Simulation summary

We ran transition-state theory on RPBE with r²SCAN+rVV10's prefactor on a lone Au atom adsorbed on Cu(111) with both in-plane lattice constants expanded by 1.5% (remark: not checked against measurements; only a scale, as the barrier is under 3 kT) and found that its rate per path of hopping in the easiest direction (25 °C) is 8.9e+10 s⁻¹, its rate per path of hopping in the easiest direction (100 °C) is 1.5e+11 s⁻¹, its rate per path of hopping in the easiest direction (250 °C) is 2.7e+11 s⁻¹ and its rate per path of hopping in the easiest direction (400 °C) is 3.8e+11 s⁻¹.
When a single Cu adatom on two layers of pseudomorphic Pt on Ir(111) is calculated with transition-state theory on RPBE with r²SCAN+rVV10's prefactor (remark: not checked against measurements; the added element's arrangement is assumed; only a scale, as the barrier is under 3 kT), the rate per path of hopping in the easiest direction (250 °C) is 1.2e+11 s⁻¹ and the rate per path of hopping in the easiest direction (400 °C) is 2.3e+11 s⁻¹.
When a single Rh adatom on Rh(111) under 3% of biaxial compression is calculated with transition-state theory on r²SCAN+rVV10 with PBEsol's prefactor (remark: not checked against measurements; the program warned about an electronic state; the slab's magnetism may be an artefact; only a scale, as the barrier is under 3 kT), the rate per path of hopping in the easiest direction (250 °C) is 1.1e+11 s⁻¹ and the rate per path of hopping in the easiest direction (400 °C) is 2.1e+11 s⁻¹.
We ran transition-state theory on r²SCAN+rVV10 on a single adsorbed Ru atom on Ru(0001) surface-alloyed with Ti to 25% of the top layer (remark: not checked against measurements; the added element's arrangement is assumed) and found that its rate per path of hopping in the easiest direction (25 °C) is 5.6 s⁻¹, its rate per path of hopping in the easiest direction (100 °C) is 1300 s⁻¹, its rate per path of hopping in the easiest direction (250 °C) is 690000 s⁻¹ and its rate per path of hopping in the easiest direction (400 °C) is 2.2e+07 s⁻¹.